RuTa2W2 (space group No. 139)
functional: r2SCAN meta-GGA
DOS(E_F) (with SOC): 0.63 per eV per atom
cohesive energy per atom with spin-orbit coupling (SOC): 7.51 eV/atom

AuBaMg11 (space group No. 12)
functional: r2SCAN meta-GGA
DOS(E_F) (with SOC): 0.45 per eV per atom

Pt2ZrIn (space group Pmmn)
functional: r2SCAN meta-GGA
DOS(E_F) (with SOC): 0.54 per eV per atom

BPt3Zn (space group No. 12)
functional: r2SCAN meta-GGA
DOS(E_F) (with SOC): 0.29 per eV per atom
cohesive energy per atom with spin-orbit coupling (SOC): 4.98 eV/atom